Relaxed structures from a DFT study of one Nb atom on free-standing monolayer InSe with one Se vacancy in the upper face

They can include metastable forms and reference structures, such as a clean host or a free molecule. Learned potentials proposed many of the starting structures, and made any amorphous part.

A slab (In32NbSe31, net moment 3 μB), relaxed in r2SCAN+rVV10:
64
Lattice="16.0297 0 0 -8.0149 13.8821 0 0 0 19" pbc="T T F"
Se -2.014 3.54 6.634
Se 2.008 3.541 6.631
Se -3.912 13.812 6.598
Se 3.906 13.811 6.599
Se 8.01 13.829 6.611
Se -0.003 13.857 6.748
Se 6.019 3.486 6.811
Se 10.005 3.486 6.812
Se -0.003 6.939 6.807
Se 8.012 6.973 6.844
Se -2.01 10.384 6.766
Se 2.004 10.383 6.766
Se 4.041 6.968 6.859
Se 11.983 6.969 6.859
Se 6.102 10.476 6.959
Se 9.922 10.475 6.956
In 2.053 1.14 7.726
In 13.968 1.14 7.731
In 5.996 1.122 7.998
In 10.028 1.122 7.999
In -0.002 4.586 7.992
In 3.969 4.611 8.027
In 12.055 4.611 8.027
In -0.002 11.543 8.032
In -3.996 11.581 8.045
In 3.989 11.581 8.046
In 8.012 4.66 8.099
In -2.004 8.105 8.081
In 1.998 8.104 8.081
In 6.036 8.142 8.158
In 9.988 8.142 8.158
In 8.014 11.755 8.401
In 1.951 0.948 10.478
In 14.077 0.943 10.483
In 6.007 1.123 10.784
In 10.021 1.123 10.784
In 3.978 4.528 10.834
In 12.049 4.528 10.834
In 0.001 4.633 10.8
In -0.001 11.529 10.824
In -4.006 11.567 10.837
In 4.004 11.567 10.838
In 8.014 4.667 10.886
In -2.012 8.092 10.862
In 2.011 8.092 10.862
In 6.044 8.156 10.942
In 9.985 8.155 10.942
In 8.017 12.307 11.3
Se 3.952 0.045 12.022
Se 12.073 0.045 12.024
Se 6.001 3.427 12.103
Se 10.028 3.427 12.103
Se 0 6.914 12.119
Se 3.989 6.857 12.11
Se 12.04 6.856 12.11
Se -2.007 10.405 12.131
Se 2.005 10.405 12.132
Se -6.043 10.526 12.123
Se 6.044 10.527 12.121
Se -0.001 13.862 12.071
Se -1.816 3.284 12.198
Se 1.818 3.286 12.201
Se 8.015 6.942 12.23
Nb 0.002 1.338 12.402

A slab (In32NbSe31, net moment 1 μB), relaxed in r2SCAN+rVV10:
64
Lattice="16.0297 0 0 -8.0149 13.8821 0 0 0 19" pbc="T T F"
Se 0.106 0.063 6.45
Se -1.989 3.524 6.627
Se 2.042 3.561 6.609
Se -5.959 10.399 6.627
Se -3.911 13.872 6.609
Se 6.04 3.489 6.72
Se -4 6.947 6.722
Se 0.025 6.984 6.691
Se -1.955 10.414 6.691
Se 8.089 0.016 6.789
Se 12.107 0.011 6.798
Se 10.028 3.458 6.781
Se 4.056 7 6.789
Se 8.007 6.957 6.779
Se 2.053 10.442 6.785
Se 6.062 10.48 6.798
In 2.078 1.201 7.843
In 14.237 1.208 7.899
In 0.023 4.646 7.925
In -3.982 11.58 7.925
In 8.163 11.727 7.899
In 6.02 1.163 7.978
In 4.017 4.634 7.978
In 8.019 4.631 8.038
In 12.068 4.629 7.987
In -1.985 8.11 7.979
In 2.004 8.108 8.021
In 10.041 8.138 7.986
In 0.008 11.566 8.021
In 10.105 1.151 8.054
In 6.048 8.177 8.053
In 4.054 11.597 8.061
In 14.491 0.946 10.673
In 1.734 1.003 10.651
In -0.045 4.577 10.714
In -4.075 11.557 10.714
In 8.062 12.075 10.672
In 5.922 1.151 10.761
In 3.957 4.555 10.761
In 7.99 4.614 10.824
In 12.043 4.576 10.768
In 1.939 8.036 10.801
In -2.033 8.082 10.769
In 9.983 8.143 10.769
In -0.088 11.546 10.801
In 10.013 1.143 10.851
In 5.995 8.1 10.851
In 3.845 11.476 10.857
Se 3.859 0.004 11.951
Se 7.947 -0.001 12.05
Se 1.932 3.342 11.951
Se 14.038 3.315 11.952
Se -0.059 6.867 12.05
Se 3.971 6.885 12.05
Se 11.986 6.921 12.02
Se -2.098 10.4 12.049
Se 9.888 10.501 11.951
Se 5.971 3.449 12.069
Se 10.025 3.468 12.09
Se 8.015 6.949 12.091
Se 1.861 10.331 12.121
Se 5.747 10.314 12.455
Nb 6.113 12.786 12.55
Se 3.79 13.704 12.456

A slab (In32NbSe31, net moment 3 μB), relaxed in r2SCAN+rVV10:
64
Lattice="16.0297 0 0 -8.0149 13.8821 0 0 0 19" pbc="T T F"
Se 7.277 13.467 5.591
Nb 6.078 12.766 7.393
Se 5.694 10.274 7.66
Se 3.724 13.675 7.659
Se 1.825 10.306 7.943
Se 6.011 3.47 8.034
Se 10.049 3.483 8.011
Se -0.033 6.891 8.022
Se 8.04 6.963 8.009
Se -2.056 10.404 8.018
Se 3.921 0.023 8.123
Se 7.966 0.01 8.07
Se -1.952 3.426 8.063
Se 1.972 3.367 8.13
Se 3.988 6.887 8.068
Se 12.007 6.936 8.085
Se -6.024 10.487 8.062
In 8.184 12.135 9.147
In 14.545 1.024 9.159
In 3.783 11.437 9.207
In 5.956 1.177 9.346
In 10.027 1.165 9.262
In 3.992 4.562 9.344
In 8.024 4.635 9.286
In 12.07 4.59 9.324
In 1.95 8.041 9.299
In -2 8.099 9.316
In 6.018 8.099 9.257
In 10.006 8.166 9.322
In -0.072 11.549 9.299
In 1.829 1.04 9.449
In -0.002 4.617 9.362
In -4.009 11.57 9.355
In 14.405 1.177 12.014
In 4.079 11.612 11.983
In 8.216 11.877 11.999
In 5.973 1.182 12.129
In 10.149 1.169 12.056
In 4.009 4.583 12.127
In 8.033 4.639 12.078
In 12.092 4.616 12.107
In 0.041 4.665 12.148
In -1.957 8.128 12.108
In 2.023 8.127 12.08
In 6.083 8.202 12.051
In 10.041 8.167 12.104
In -3.956 11.589 12.142
In 0.034 11.573 12.08
In 1.613 0.94 12.366
Se 12.251 0.043 13.212
Se 6.161 10.586 13.207
Se 8.09 0.035 13.289
Se 10.053 3.471 13.337
Se 4.074 6.99 13.288
Se 8.029 6.973 13.335
Se 2.097 10.466 13.312
Se 3.966 0.015 13.404
Se -1.938 3.445 13.402
Se 1.997 3.435 13.408
Se 6.05 3.495 13.403
Se -3.982 6.96 13.351
Se 0.045 6.99 13.409
Se -1.942 10.432 13.408
Se -6.003 10.487 13.396

A slab (In32NbSe31, net moment 1 μB), relaxed in r2SCAN+rVV10:
64
Lattice="16.0297 0 0 -8.0149 13.8821 0 0 0 19" pbc="T T F"
Nb 5.995 12.7 6.114
Se 3.929 13.803 7.237
Se -2 3.502 7.305
Se -6.001 10.423 7.329
Se 5.945 10.404 7.338
Se 7.985 0.009 7.4
Se 5.967 3.443 7.379
Se 10.018 3.468 7.367
Se 0.009 6.915 7.399
Se 3.992 6.896 7.397
Se 8.015 6.937 7.363
Se -3.995 6.965 7.358
Se -2.017 10.433 7.392
Se 1.999 10.401 7.385
Se 1.947 3.4 7.47
Se -4.085 13.868 7.47
Se 7.783 13.777 7.58
In 7.979 4.605 8.631
In 12.057 4.647 8.618
In 10.037 8.132 8.626
In 5.959 1.147 8.705
In 9.914 1.213 8.707
In -0.054 4.608 8.727
In 3.968 4.572 8.704
In 6.001 7.957 8.702
In -1.986 8.11 8.656
In 1.991 8.083 8.672
In -4.038 11.532 8.73
In -0.013 11.56 8.668
In 3.943 11.555 8.726
In 1.985 1.139 8.871
In 13.775 1.317 8.857
In 8.054 11.351 8.903
In 7.968 4.602 11.417
In 12.056 4.652 11.406
In -1.957 8.126 11.445
In 10.048 8.123 11.413
In 0.071 11.585 11.45
In 5.914 1.13 11.497
In 10.147 1.15 11.507
In 3.932 4.539 11.497
In -0.006 4.647 11.534
In 2.057 8.143 11.452
In 6.062 8.194 11.501
In -3.982 11.558 11.535
In 4.163 11.667 11.511
In 1.279 0.752 11.584
In 14.429 1.357 11.654
In 8.382 11.846 11.712
Se 3.846 0.02 12.673
Se 8.052 0.029 12.683
Se 12.23 0.101 12.724
Se 1.929 3.306 12.679
Se 5.997 3.459 12.743
Se 10.023 3.502 12.66
Se 4.046 6.94 12.686
Se 8.042 6.929 12.667
Se -3.982 6.962 12.666
Se 0.062 7.008 12.732
Se -1.908 10.43 12.735
Se 2.124 10.477 12.702
Se 6.191 10.53 12.712
Se -2.057 3.678 12.884
Se -5.853 10.273 12.886

A slab (In32NbSe31, net moment 3 μB), relaxed in r2SCAN+rVV10:
64
Lattice="16.0297 0 0 -8.0149 13.8821 0 0 0 19" pbc="T T F"
Se 11.681 0.046 6.446
Se 3.956 6.893 6.811
Se -5.74 10.286 6.803
Se 1.981 3.358 6.912
Se 5.967 3.494 6.899
Se 9.951 3.52 6.893
Se -0.02 6.83 6.918
Se 12.057 6.86 6.904
Se 8.019 7.001 6.851
Se -1.966 10.357 6.886
Se 1.985 10.379 6.937
Se -0.11 13.874 6.889
Se 13.978 3.319 6.998
Se -4.097 13.858 6.968
Se 6.039 10.534 7.13
Se 7.957 13.718 7.362
In 3.881 11.818 8.027
In 13.621 0.946 8.056
In 9.939 1.165 8.083
In 5.941 8.076 8.088
In 5.929 1.176 8.168
In 0.006 4.502 8.2
In 3.937 4.61 8.169
In 11.989 4.57 8.201
In 7.955 4.696 8.155
In -1.986 8.049 8.183
In 1.994 8.025 8.153
In 10.072 8.015 8.186
In -3.873 11.567 8.25
In -0.025 11.567 8.172
In 8.54 11.22 8.368
In 2.033 1.174 8.467
Nb 6.387 12.405 9.484
In 5.95 8.097 10.844
In 6.074 1.224 10.936
In 10.032 1.206 10.909
In 7.992 4.751 10.939
In 1.995 8.022 10.931
In -0.036 11.576 10.945
In 0.034 4.488 10.978
In 3.981 4.627 10.975
In 12.013 4.595 10.977
In -1.996 8.056 10.966
In 9.983 8.247 10.985
In 3.84 11.83 11.005
In 13.912 0.766 11.13
In -3.918 11.599 11.067
In 2.14 1.04 11.323
In 8.491 12.695 11.288
Se 6.135 10.652 11.562
Se 14.032 3.233 12.121
Se 2.003 10.384 12.141
Se 8.056 0.02 12.174
Se 6.032 3.535 12.221
Se 9.956 3.516 12.202
Se -0.005 6.843 12.213
Se 11.993 6.945 12.212
Se 4.012 6.967 12.247
Se 7.968 7.072 12.216
Se -6.025 10.577 12.248
Se -1.94 10.343 12.283
Se 2.034 3.463 12.368
Se -3.708 13.873 12.399
Se 11.758 0.085 12.554

A slab (In32NbSe31, net moment 3 μB), relaxed in r2SCAN+rVV10:
64
Lattice="16.0297 0 0 -8.0149 13.8821 0 0 0 19" pbc="T T F"
Se -7.565 13.758 6.303
Se -3.722 13.842 6.553
Se -1.795 10.317 6.718
Se 2.026 3.546 6.774
Se 6.055 3.461 6.84
Se -3.848 6.781 6.752
Se 8.023 6.884 6.813
Se -1.996 3.471 6.874
Se 0.088 6.904 6.902
Se 4.096 6.971 6.938
Se -5.816 10.225 6.883
Se 2.061 10.405 6.926
Se 10.103 3.398 7.039
Se 5.851 10.432 7.05
Se 0.229 13.865 6.992
Se 4.289 13.76 7.173
Nb 6.778 12.766 7.642
In 2.247 1.122 7.881
In -3.75 11.577 7.89
In 10.168 7.841 8.011
In 6.104 1.125 8.067
In 4.03 4.61 8.114
In -1.953 8.062 8.091
In 0.025 4.587 8.156
In 8.02 4.605 8.166
In 2.059 8.09 8.192
In 6.117 8.064 8.25
In 0.052 11.509 8.19
In 12.12 4.609 8.25
In 10.182 1.131 8.387
In 3.852 11.473 8.527
In 14.211 1.488 8.61
In 8.749 11.16 8.829
In 7.173 13.071 10.487
In 1.668 0.907 10.679
In -3.932 11.597 10.661
In 5.836 1.144 10.85
In 10.006 7.941 10.774
In 3.921 4.587 10.901
In -2.038 8.079 10.889
In -0.105 4.55 10.963
In 7.913 4.663 10.955
In 1.979 8.102 10.977
In 6.031 8.284 11.039
In -0.065 11.514 10.987
In 12.005 4.674 11.055
In 9.88 1.133 11.157
Se 9.722 10.545 11.237
In 3.866 11.578 11.319
In 13.569 1.359 11.447
Se 1.907 3.248 12.035
Se -4.224 13.821 12.022
Se 6.145 10.664 12.132
Se 5.92 3.432 12.184
Se -0.044 6.905 12.174
Se 4.01 6.931 12.178
Se -4.053 7.031 12.245
Se 8.02 6.988 12.221
Se -2.146 10.386 12.167
Se -0.235 13.851 12.221
Se 9.931 3.536 12.257
Se 1.821 10.322 12.409
Se -2.068 3.703 12.573
Se 3.653 13.855 12.697

A slab (In32NbSe31, net moment 3 μB), relaxed in r2SCAN+rVV10:
64
Lattice="16.0297 0 0 -8.0149 13.8821 0 0 0 19" pbc="T T F"
Se 7.616 13.676 5.851
Se -5.258 9.919 7.029
Se 7.993 6.902 7.476
Se -1.741 10.363 7.467
Se 5.955 3.421 7.554
Se 10.049 3.431 7.634
Se 14.046 3.405 7.648
Se -3.863 6.751 7.562
Se 0.075 6.88 7.59
Se 4.026 6.908 7.631
Se 2.046 10.404 7.573
Se 5.925 10.556 7.605
Se 8.05 0.005 7.689
Se 1.882 3.279 7.708
In 8.993 11.496 7.703
Se -4.248 13.851 7.669
Se 4.227 13.844 7.822
Nb 6.895 13.072 7.969
In 1.288 0.806 8.743
In 10.109 7.918 8.693
In -3.742 11.476 8.703
In 5.889 1.115 8.842
In 7.97 4.591 8.814
In -1.923 8.072 8.814
In 6.063 8.136 8.823
In 3.925 4.524 8.854
In -0.015 4.611 8.941
In 2.027 8.1 8.877
In 0.099 11.544 8.918
In 10.051 1.172 8.989
In 12.069 4.538 8.958
In 3.907 11.501 9.047
In 13.988 1.523 9.497
In 7.572 12.012 10.917
In 1.804 1.233 11.54
In 9.942 8.205 11.455
In -4.064 11.615 11.464
In 5.928 1.18 11.633
In 3.959 4.637 11.641
In 7.988 4.653 11.61
In -2.023 8.16 11.603
In 6.006 8.196 11.606
In 12.051 4.613 11.75
In -0.064 4.673 11.743
In 1.969 8.156 11.667
In -0.04 11.578 11.703
In 10.089 1.186 11.775
In 3.92 11.599 11.822
In 14.593 1.006 12.291
Se 9.659 10.703 12.28
Se 3.846 0.005 12.798
Se 8.027 7.009 12.817
Se 11.929 7.07 12.802
Se 6.111 10.553 12.766
Se 7.966 0.042 12.906
Se 5.986 3.499 12.902
Se -0.045 7.028 12.943
Se 4.015 6.989 12.868
Se -2.134 10.468 12.88
Se 12.095 0.04 13.028
Se 1.967 3.489 12.964
Se 9.97 3.533 12.966
Se -2 3.578 13.149
Se 1.917 10.415 13.05

A slab (In32NbSe31, net moment 3 μB), relaxed in r2SCAN+rVV10:
64
Lattice="16.0297 0 0 -8.0149 13.8821 0 0 0 19" pbc="T T F"
Se 0.064 0.08 5.898
Se 1.901 10.372 5.914
Se 12.066 0.073 6.047
Se -5.986 10.413 6.047
Se 4.061 0.05 6.051
Se -1.987 3.464 6.149
Se 6.041 3.537 6.149
Se 2.047 3.601 6.06
Se 11.997 6.937 6.148
Se -0.022 6.958 6.084
Se -2.022 10.418 6.057
Se 6.084 10.461 6.092
Se 8.04 0.054 6.153
Se 10.012 3.514 6.201
Se 4.097 7.078 6.322
Se 7.937 7.033 6.363
In 3.923 11.562 7.105
In 2.019 1.237 7.26
In -4.011 11.611 7.313
In -0.006 11.561 7.308
In 8.108 11.727 7.301
In 14.139 1.112 7.392
In 6.006 1.211 7.397
In 10.092 1.161 7.379
In 12.062 4.633 7.437
In 0.018 4.661 7.382
In 4.029 4.681 7.429
In -2.014 8.12 7.37
In 1.941 8.157 7.377
In 10.051 8.172 7.446
In 8.009 4.658 7.503
In 6.019 8.335 7.674
In 3.909 11.218 9.842
In 1.765 1.135 10.066
In -4.05 11.607 10.092
In -0.06 11.556 10.095
In 7.953 11.756 10.11
In 14.705 0.913 10.168
In 10.02 1.141 10.183
In 5.935 1.21 10.187
In 12.087 4.548 10.218
In 0.002 4.635 10.171
In 4.015 4.651 10.206
In -2.046 8.104 10.161
In 1.909 8.097 10.172
In 10.013 8.159 10.225
In 8.006 4.663 10.283
In 5.95 8.568 10.551
Se 3.844 0.046 11.351
Se 14.118 3.279 11.384
Se 1.99 3.432 11.41
Se 3.948 6.998 11.435
Se -2.066 10.446 11.4
Se 1.924 10.44 11.41
Se -6.072 10.552 11.397
Se 4.318 13.767 11.369
Se -0.025 13.868 11.405
Se 10.056 3.421 11.503
Se 5.995 3.487 11.529
Se -0.065 6.937 11.469
Se 12.017 6.911 11.459
Se 7.988 7.029 11.482
Nb 5.751 11.73 11.834
Se 6.026 9.774 13.102

A slab (In32NbSe31, net moment 3 μB), relaxed in r2SCAN+rVV10:
64
Lattice="16.0297 0 0 -8.0149 13.8821 0 0 0 19" pbc="T T F"
Se 0.259 0.081 6.417
Se 11.825 0.025 6.481
Se 2.079 3.566 6.566
Se -3.892 13.878 6.635
Se 6.046 3.551 6.716
Se -0.012 6.867 6.747
Se 4.04 7.037 6.744
Se 8.027 7.046 6.746
Se -5.828 10.374 6.669
Se -1.961 10.363 6.71
Se 8.059 0.013 6.797
Se 9.999 3.511 6.773
Se 12.047 6.867 6.789
Se 1.957 10.374 6.791
Se 14.026 3.154 7.003
Se 6.036 10.649 7.04
In 14.078 0.586 7.866
In 2.145 1.268 7.902
In 8.419 11.778 7.897
In 6.03 1.218 7.964
In 10.068 1.203 8.045
In 0.055 4.507 7.962
In 4.011 4.678 7.969
In 8.017 4.72 8.025
In 1.976 8.043 8.044
In -1.984 8.064 8.028
In 10.07 8.112 8.047
In -3.887 11.616 8.002
In -0.047 11.57 8.04
In 3.738 11.787 8.04
In 12.05 4.545 8.069
In 6.032 8.168 8.05
Nb 6.138 11.881 9.584
In 2.095 1.037 10.74
In 6.053 1.239 10.734
In 0.02 4.431 10.729
In 3.975 4.603 10.769
In 12.004 4.551 10.839
In 8.003 4.753 10.813
In -2.026 8.037 10.812
In 1.926 8.002 10.826
In 5.948 8.152 10.82
In 9.975 8.243 10.836
In -0.107 11.548 10.819
In -3.96 11.613 10.805
In 10.016 1.204 10.87
In 8.469 12.657 10.892
In 13.787 0.492 10.97
In 3.676 11.763 11.117
Se 14.046 3.038 11.795
Se 5.964 10.588 11.881
Se 7.981 0.007 12.031
Se 2.019 3.339 12.049
Se 6.018 3.534 12.048
Se -0.067 6.752 12.049
Se -6.087 10.636 11.996
Se 4.163 0.044 12.065
Se 9.947 3.532 12.121
Se 3.975 6.924 12.082
Se 11.977 6.921 12.067
Se 7.98 7.067 12.108
Se -2.054 10.345 12.111
Se 1.809 10.301 12.155
Se 11.68 0.092 12.583

A slab (In32NbSe31, net moment 3 μB), relaxed in r2SCAN+rVV10:
64
Lattice="16.0297 0 0 -8.0149 13.8821 0 0 0 19" pbc="T T F"
Se -1.988 3.778 6.512
Se -7.96 13.848 6.523
Se 2.048 3.46 6.748
Se 0.06 6.99 6.723
Se -5.786 10.312 6.67
Se -1.92 10.4 6.719
Se -3.945 13.876 6.715
Se 8.088 0.013 6.849
Se 10.025 3.437 6.846
Se 6.037 3.489 6.768
Se -3.991 6.954 6.75
Se 7.987 6.995 6.849
Se 4.09 6.995 6.878
Se 1.978 10.378 6.861
Se 4.09 13.81 6.936
Se 6.02 10.573 6.988
In 14.267 1.595 7.75
In 6.017 1.17 8.038
In 0.078 4.685 7.975
In 12.031 4.663 8.037
In -1.964 8.101 8.022
In 8.473 11.545 7.981
In -3.862 11.601 8.026
In 2.004 1.095 8.081
In 4.025 4.615 8.063
In 8.006 4.644 8.08
In 2.022 8.038 8.124
In 10.059 8.06 8.083
In -0.035 11.588 8.113
In 10.093 1.135 8.175
In 6.048 8.197 8.216
In 3.802 11.468 8.25
Nb 6.222 12.927 8.639
In 13.778 0.822 10.784
In 5.937 1.151 10.822
In -0.013 4.49 10.759
In 12.026 4.561 10.828
In -1.993 8.05 10.812
In -4.006 11.566 10.814
In 3.957 4.534 10.851
In 7.977 4.641 10.866
In 1.987 8.02 10.898
In 9.983 8.142 10.86
In -0.034 11.541 10.892
In 7.783 12.102 10.941
In 1.63 0.747 10.959
In 10 1.109 10.975
In 6.017 8.208 11.018
In 4.133 11.636 11.127
Se 9.863 10.557 11.912
Se 14.029 3.212 11.956
Se 1.931 3.27 12.005
Se 5.991 3.448 12.133
Se 10.002 3.489 12.125
Se -0.04 6.803 12.081
Se 3.998 6.873 12.138
Se 12.018 6.907 12.066
Se -2.04 10.342 12.116
Se 1.994 10.366 12.107
Se -4.042 13.848 12.089
Se -0.088 13.861 12.136
Se 8.033 6.945 12.167
Se 6.069 10.451 12.423
Se 3.848 13.877 12.488

A slab (In32NbSe31, net moment 3 μB), relaxed in r2SCAN+rVV10:
64
Lattice="16.0297 0 0 -8.0149 13.8821 0 0 0 19" pbc="T T F"
Se 7.982 13.565 5.891
Se -5.588 10.074 7.158
Se -1.724 10.33 7.197
Se -3.801 6.708 7.278
Se 7.983 6.85 7.307
Se 3.796 0.016 7.447
Se 5.963 3.42 7.408
Se 2.1 10.413 7.439
Se 8.053 0.001 7.53
Se -1.951 3.395 7.482
Se 10.072 3.418 7.502
Se 0.11 6.874 7.454
Se 4.056 6.896 7.521
Se 6.005 10.498 7.494
Se 1.892 3.284 7.562
Se 4.299 13.823 7.657
Nb 6.959 12.98 7.874
In 10.173 7.793 8.445
In -3.701 11.506 8.4
In 1.311 0.773 8.503
In -1.936 8.071 8.591
In 5.884 1.115 8.684
In 3.939 4.507 8.726
In 7.978 4.57 8.673
In 2.056 8.107 8.735
In 6.104 8.103 8.713
In 0.085 11.519 8.711
In 10.092 1.134 8.815
In 12.116 4.543 8.778
In -0.011 4.601 8.802
In 8.91 11.291 8.82
In 3.988 11.497 8.919
In 14.067 1.484 9.313
In 7.076 12.411 11.039
In 9.979 7.986 11.195
In -3.939 11.68 11.159
In 1.855 1.285 11.318
In -2.04 8.159 11.391
Se 9.595 10.674 11.405
In 5.909 1.177 11.476
In 3.955 4.642 11.515
In 7.965 4.646 11.469
In 1.98 8.158 11.518
In 6.03 8.234 11.498
In -0.077 11.56 11.503
In 10.062 1.175 11.597
In 12.061 4.637 11.581
In -0.068 4.686 11.607
In 3.858 11.582 11.709
In 14.438 1.238 12.145
Se -4.188 13.847 12.628
Se 7.945 0.021 12.723
Se 4.023 6.996 12.73
Se 8.051 7.009 12.69
Se -4.078 7.078 12.677
Se -2.175 10.454 12.694
Se 1.956 3.496 12.836
Se 5.976 3.483 12.772
Se 9.978 3.53 12.78
Se -0.06 7.057 12.763
Se 6.02 10.538 12.776
Se 12.038 0.051 12.892
Se 1.85 10.411 12.907
Se -2.023 3.72 13.108

A slab (In32NbSe31, net moment 3 μB), relaxed in r2SCAN+rVV10:
64
Lattice="16.0297 0 0 -8.0149 13.8821 0 0 0 19" pbc="T T F"
Se 7.97 13.848 5.719
Nb 6.854 13.211 7.617
Se 5.987 3.456 7.787
Se 0.009 6.962 7.843
Se -1.981 10.408 7.842
Se 2.017 10.419 7.834
Se 6.06 10.592 7.816
Se 4.188 13.834 7.813
Se 8.046 0.021 7.893
Se 1.883 3.344 7.868
Se 10.04 3.494 7.888
Se 13.967 3.565 7.878
Se -4.007 6.942 7.943
Se 8.045 6.947 7.889
Se 4.042 6.957 7.895
Se 10.068 10.314 7.876
Se -4.177 13.84 7.868
In 1.27 0.73 8.562
In 5.899 1.143 9.062
In 10.093 1.182 9.136
In 3.94 4.537 9.063
In 7.968 4.6 9.123
In -0.012 4.662 9.135
In 2.004 8.11 9.125
In 6.07 8.148 9.138
In -3.984 11.539 9.133
In 0.01 11.563 9.123
In 12.011 4.655 9.24
In -1.976 8.114 9.162
In 10.037 8.076 9.239
In 3.979 11.553 9.173
In 14.192 1.426 9.358
In 8.328 11.575 9.361
In 1.946 1.127 11.452
In 10.095 1.141 11.934
In 5.959 1.16 11.851
In -0.033 4.601 11.926
In 3.984 4.58 11.853
In 8.002 4.62 11.914
In 1.969 8.091 11.908
In 6.035 8.172 11.936
In -0.024 11.543 11.906
In -4.048 11.554 11.924
In 12.083 4.56 12.024
In -2.002 8.1 11.955
In 9.989 8.186 12.024
In 3.988 11.558 11.968
In 14.359 0.875 12.153
In 7.936 12 12.157
Se 3.857 0.055 13.036
Se 1.975 3.314 13.04
Se 7.997 0.014 13.106
Se 4.01 6.919 13.107
Se 9.999 3.45 13.207
Se 5.986 3.456 13.162
Se 0 6.916 13.216
Se 7.988 6.935 13.208
Se 12.019 6.94 13.225
Se -2.026 10.426 13.215
Se 1.973 10.395 13.205
Se 6.007 10.455 13.242
Se 4.044 13.859 13.241
Se -1.929 3.359 13.281
Se -6.07 10.533 13.281

A slab (In32NbSe31, net moment 3 μB), relaxed in r2SCAN+rVV10:
64
Lattice="16.0297 0 0 -8.0149 13.8821 0 0 0 19" pbc="T T F"
Se 6.04 10.139 5.789
Nb 5.997 11.697 7.469
Se 7.854 13.701 7.484
Se 6.006 3.531 7.644
Se 1.994 3.422 7.734
Se 14.026 3.422 7.698
Se 10.009 3.454 7.737
Se -3.99 6.91 7.728
Se -0.021 6.92 7.687
Se 7.959 7.13 7.732
Se -5.85 10.412 7.692
Se -1.98 10.403 7.732
Se 1.884 10.415 7.714
Se 4.105 13.703 7.738
Se -4.011 13.879 7.73
Se 7.995 -0.001 7.766
Se 4.05 7.114 7.754
In 6.004 8.851 8.686
In 4.023 4.731 8.921
In 7.97 4.758 8.922
In 1.916 1.048 8.966
In 10.013 1.125 9.01
In 14.092 1.125 8.988
In 5.982 1.246 8.975
In -0.009 4.618 8.968
In 12.037 4.594 8.989
In -1.994 8.085 9.005
In 1.951 8.096 8.987
In 10.051 8.107 8.984
In -3.931 11.575 9.041
In 8.22 11.366 9.109
In -0.038 11.565 9.068
In 3.838 11.274 9.207
In 6.045 8.319 11.526
In -0.003 4.656 11.749
In 3.998 4.661 11.708
In 7.987 4.695 11.712
In 1.593 0.989 11.803
In 14.361 1.002 11.799
In 5.936 1.226 11.763
In 10.104 1.173 11.808
In 12.061 4.597 11.772
In -1.996 8.111 11.8
In 1.972 8.148 11.784
In 10.018 8.17 11.777
In -4.01 11.58 11.819
In 0 11.568 11.852
In 8.095 11.861 11.877
In 3.946 11.58 11.964
Se 1.98 3.404 12.935
Se 4.083 7.04 12.89
Se 7.946 7.038 12.927
Se 3.846 0.065 12.964
Se 8.001 0.064 13.007
Se -1.941 3.372 13.003
Se 5.997 3.536 13.027
Se 9.995 3.514 13.006
Se 12.017 6.932 13.035
Se 12.173 0.079 13.069
Se -0.001 6.936 13.075
Se -2.019 10.42 13.108
Se -6.015 10.481 13.13
Se 6.109 10.569 13.079
Se 1.94 10.394 13.211
